Calculated properties

V_O near the m-HfO2(001)/a-SiO2 interface, m-HfO2 side of interface 1, defect-interface separation 1.5 Å by TASK (remark: one site in one model; a metastable level in HSE06; the defect moves or rebonds away from this site; its rebonding leaves an atom further out short of a bond; the same calculation in HSE06 missed its lab check) → ε(+1/0) − E_VBM (monoclinic HfO2) 3.13 eV, ε(0/-1) − E_VBM (monoclinic HfO2) 5.09 eV